Simulation summary

rubidium monophosphide [No. 19] by r2SCAN+rVV10 -> net spin moment 0.00 μ_B/atom